Computed values

r²SCAN+D4 gives hexagonal molybdenum dioxide (P6₃/mmc) a shear modulus of 58 GPa and a Young's modulus of 148 GPa.
phonons alone in PBEsol, at 300 K gives rhombohedral LiCo₃Ni₄Si₁₄ (R3) a mean free path of electrons at 300 K of 30.6 nm.
r²SCAN+rVV10 predicts that rhombohedral Bi₂SnS₄ (R3̄m) has a magnetic moment of 0.00 μB/atom.
r2SCAN gives the (201) surface of L10 CoPt (P4/mmm) a surface energy of 2.05 J/m2.